| compound | symmetry | system | theory | remark | result |
|---|---|---|---|---|---|
| PbSnSeTe | #160 | - | PBE | doubtful: the gap is so narrow that the bands may be crossed or inverted | theoretical band gap 0.12 eV |
| Al4HfZrC5 | #160 | zinc-for-aluminum substitution (site 1 of 4), 1 in 12 | PBEsol | - | lattice parameter a 3.320 Å; cell length c 40.98 Å; average distance from the dopant site to its 4 nearest neighbors 2.072 Å; ΔV_atom/V_atom 0.499 % |
| Mg3SeTe2 | P63mc | (10-10) surface, 7.8 Å film | vdW-DF2 | doubtful: it includes the strain energy of another functional's geometry | E_surf 0.40 J m-2 |
| LiNbO3-type lithium metatantalate | - | (11-20)-oriented surface, 10.3 Å film | PBE0@PBE | - | IP 8.41 eV |
| CdHgSeTe | #156 | - | r2SCAN | doubtful: it includes the strain energy of another functional's geometry | enthalpy of formation -0.43 eV atom⁻¹ |
| zinc blende cadmium(II) oxide | - | (110)-oriented surface, 7.3 Å film | HSE06 | - | IP 6.60 eV |
| A15 Nb3Ga | - | - | PBE | - | average DOS within approximately ±0.4 eV of the Fermi level 1.251 states/eV per atom |
| ordered Sn0.5Ge0.5Se | #26 | two-dimensional crystal, 3 layers | rev-vdW-DF2 | - | conduction-band effective mass 0.47 m₀ |
| ordered Sn0.75Ge0.25S | - | two-dimensional crystal | rSCAN | doubtful: it relaxed to a cell whose proportions differ from the given one's by over 8% | electron affinity 3.31 eV |
| SnSSe | - | neutral Sn vacancy (next to 2 S and 4 Se) in a sheet, 27-atom cell, from the pure elements | PBEsol | - | formation enthalpy 3.73 eV |
| ordered W0.25Mo0.75N | #164 | neutral molybdenum monovacancy (site 2 of 2), 32-atom cell, from the pure elements | MACE-MPA-0 (machine-learned potential) | - | formation enthalpy 0.65 eV |
| CoNiCu | #44 | (010)-oriented surface, 8.8 Å film | PBE | - | magnetic moment 0.79 μ_B/atom |